First-principles data

Task: estimate the ωB97M-V/C-PCM//B3LYP-D4 result for the aqueous cleavage of the Si-O bond of SiH2(OSiH3)-OSiH3 (a cluster model of hydrogen silsesquioxane) by water (3 further explicit waters, in pure water, associative path) (remark: this method missed its lab check; in ωB97M-V/SMD it lies below a neighboring minimum, so is no barrier from that side; the vibrations don't confirm a saddle).
Answer: ΔG‡(TS1) vs. separated reactants (Si–O formation, 25 °C) 46.2 kJ mol⁻¹

Q: What does PBEsol ΔSCF on r²SCAN+rVV10 geometries give for a C atom (bonded to 2 O) of intact adsorbed CO2 on Ru(0001) surface with a 1/4 ML p(2×2) oxygen adlayer in hcp hollow sites (adsorption density 0.99 nm⁻²)?
A: The C 1s core-level binding energy relative to EF (calibrated against one experimental peak) is 289.03 eV.

Task: estimate the PBEsol + Boltzmann transport result for bcc-W(100) + 1 Ta adatom/cell (161 Å² surface supercell) (remark: the same calculation in r2SCAN missed its lab check; the bare face reconstructs in this cell).
Answer: surface diffuseness 1 − p (0 = fully specular) 0.682, Δρ·d per surface, thick-film limit 11.80 μΩ cm nm, non-specular (diffuse) scattering cross section per defect 32.6 Å² and rise in ρd above the clean-surface value, normalised to one defect per nm² 5.64 μΩ cm nm

Q: What does PBEsol ΔSCF on HSE06 geometries give for an O atom (bonded to 3 Al at 1.75 to 1.80 Å; 5.2 Å into the amorphous Al2O3 from the interface) in a stack of Al2O3 on (110) In0.5Ga0.5As (remark: atoms' shifts narrowly missed their lab check; one small model of the interface; the alloy is an ordered stand-in)?
A: The oxygen 1s binding energy minus its average over the interior of the amorphous Al2O3 layer is -0.64 eV, the initial-state contribution to the O 1s core-level shift relative to the mean line inside the amorphous Al2O3 is -0.68 eV and the final-state screening component of the O 1s XPS shift from the mean line in the bulk-like region of the amorphous Al2O3 is 0.04 eV.

Q: What does DFT (LDA) give for Pca2₁ ZrO2 with 6.25% Ce on the cation sites ((111) film, +1% biaxial strain, Zr30Ce2O64 SQS cell, single domain, axis 1 = long axis, axis 3 ∥ P (fluorite reference)) (remark: not checked against measurements)?
A: The C44 is 81 GPa, the C55 is 80 GPa and the C66 is 116 GPa.

Q: What does ωB97M-V//ωB97X-D3(BJ) give for the gas-phase dissociative electron attachment e⁻ + InH2Et → InHEt⁻ + H (remark: not checked against measurements)?
A: The thermodynamic threshold energy at 0 K is 1.75 eV.

Q: What does DFT (LDA) give for an antiparallel WSe2/MoSe2 van der Waals bilayer with stacking sequence AbA/CbC (bottom layer first) (planes listed from the bottom, A/B/C for anions, layers strained to share one in-plane unit cell, doped via symmetric top and back gates, Fermi-Dirac smearing of 300 K, atomic coordinates frozen) (remark: not checked against measurements)?
A: The electronic free energy relative to AbA BaB stacking with 3×10¹³ holes per cm² is 37.65 meV per unit cell, the electronic free energy relative to AbA BaB stacking with 1×10¹³ holes per cm² is 36.69 meV per unit cell, the electronic free energy relative to AbA BaB stacking with 0.3×10¹³ holes per cm² is 36.25 meV per unit cell, the electronic free energy relative to AbA BaB stacking with no carriers is 36.05 meV per unit cell, the electronic free energy relative to AbA BaB stacking with 0.3×10¹³ electrons per cm² is 36.20 meV per unit cell and the electronic free energy relative to AbA BaB stacking with 1×10¹³ electrons per cm² is 36.51 meV per unit cell.

Task: estimate the transition-state theory on rev-vdW-DF2//r²SCAN+rVV10 result for the reaction N-H* + MoO2Cl2 → N-MoO2Cl* + HCl at a full inhibitor layer of butanoic acid (bound by nPrCOOH + NH2* → C4H7O2* + NH3; 4.3 per nm²), less one molecule per cell, on amorphous Si3N4 film surface with NH2 and NH site densities of 4.3 and 4.3 nm⁻², respectively (10 Pa gas pressure, 1.16 nm² cell) (remark: not checked against measurements; its edge-sharing tetrahedra may be unusually reactive; one patch of a glass that a learned potential made; the slab has a lower form; with estimated vibrations).
Answer: Arrhenius activation energy of the reaction from the adsorbed state at 400 °C 1.37 eV, base-10 logarithm of the unimolecular rate constant from the adsorbed state in s⁻¹ at 400 °C 3.0, log10 kr (reverse reaction, kr in s⁻¹) at 400 °C 10.9 and log10 of the reaction probability at 400 °C -9.8

Task: estimate the RPBE//rev-vdW-DF2 result for the CoCl2 + Si → CoCl + SiCl reaction with all species adsorbed on Co(0001) (remark: the saddle is only one stage's, and another may be higher; DFT didn't follow the whole path).
Answer: activation barrier with respect to the separately adsorbed reactants 0.15 eV

Task: estimate the ωB97M-V//r²SCAN+rVV10 result for adsorbed SiH2 on amorphous HfO2 at an OH coverage of 6.7 groups per nm² (associative (non-dissociative) adsorption at 0.84 nm⁻²) (remark: not checked against measurements; one small patch, and a learned potential made the glass; at best metastable, as a reacted form is lower in r2SCAN+rVV10; a bond of the surface opens).
Answer: adsorbate binding energy Eb (more negative = stronger binding) -0.57 eV

Q: What does PW6B95-D3(BJ)//ωB97X-D3(BJ) give for the gas-phase ligand exchange MoOCl4 + SiH3N(CH3)2 → MoO(N(CH3)2)Cl3 + SiH3Cl (remark: not checked against measurements)?
A: The ΔH of reaction at 298 K is -81.2 kJ mol⁻¹.

Q: What does rev-vdW-DF2//PBE0-D3(BJ) give for the gas-phase reaction SiI3OCH(CH3)2 → SiI2OCH(CH3)2 + I (remark: not checked against measurements)?
A: The molar reaction enthalpy at 298 K is 271.5 kJ mol⁻¹.

Task: estimate the DFT (r2SCAN) result for a Zn atom (neighbours O at 1.96, 2.01 and 2.06 Å; H at 1.65 Å; nearest metal Zn at 2.91 Å; 1.65 Å from the defect) at interstitial H (charge -1; as H on metal; nearest metals Zn at 1.6 Å, Zn at 1.9 Å, Zn at 2.6 Å, Zn at 2.8 Å and Zn at 2.9 Å) in non-crystalline In–Ga–Zn oxide with [In]:[Ga]:[Zn] = 1:1:4 (remark: not checked against measurements; a learned potential made the glass; usually not the lowest form at this charge; includes a lasting rearrangement of the glass; without the cell's charged background, about 0.2 eV higher per unit of positive charge; with the core hole its sign may differ).
Answer: Zn 1s binding energy shift in the initial-state approximation, relative to the Zn mean in the pristine film 0.55 eV and initial-state ΔBE(Zn 1s) vs. the same atom without the defect 0.27 eV

Task: estimate the HISS result for the N_O defect in a-In-Ga-O (In/Ga = 1/1) (for EF at the conduction band minimum and ½N2 and ½O2 reservoirs, at the oxygen site formerly bound to gallium at 1.88 and 1.90 Å and indium at 2.18 Å) (remark: a learned potential made the glass; not checked against measurements, and a related check on crystals missed; a single hole may be bound too weakly; one site in one model; may include the glass's own relaxation).
Answer: energy of formation for charge state 0 4.66 eV

Q: What does r²SCAN-D4//ωB97X-D3(BJ) give for the gas-phase dissociative ionization e⁻ + TaCl4(OMe) → TaCl4 + OCH3⁺ (rearranged) + 2 e⁻ (remark: not checked against measurements)?
A: The thermodynamic threshold energy at 0 K is 11.46 eV.

Task: estimate the DFT-PBEsol result for wurtzite ZnO with 33.3% Mg on the cation sublattice (uniform switching path through layered-hexagonal, (0001) film, ε_biax = +3%, one quasirandom Zn32Mg16O48 cell) (remark: not checked against measurements).
Answer: polarization switching barrier 64.0 meV per formula unit and relative energy of the reversed state (initial state = 0, dopants not redistributed) -0.1 meV per formula unit